Computed values

La2Co2AlAs (P4mm) by PET-OMat-S (machine-learned potential) -> ΔH_f -0.59 eV/atom
monoclinic C2Ge2Si3Ta (Pm) by GGA-PBEsol -> ΔH_f 0.25 eV/atom
cubic intermetallic WAg (Pm-3m) by RPBE -> ΔH_f 1.20 eV/atom
monoclinic NaCu3Ru2S6 (sodium copper ruthenium sulfide) (C2/m) by PET-OMAD-S (machine-learned potential) -> ΔH_f -0.27 eV/atom
monoclinic ordered GaP0.8As0.2 (Cm) by GGA-PBEsol -> ΔH_f -0.38 eV/atom
cubic ZrTaF6 (zirconium tantalum fluoride) (Fm-3m) by DFT-LDA -> ΔH_f -3.17 eV/atom
cubic CdZnIn4O8 (cadmium zinc indium oxide) (F-43m) by MACE-MPA-0+D3(BJ) (machine-learned potential) -> ΔH_f -1.69 eV/atom
orthorhombic FeLiNO4 (Pnma) by rev-vdW-DF2 (remark: not the ground state; doubtful: it includes the strain energy of another functional's geometry) -> ΔH_f -0.85 eV/atom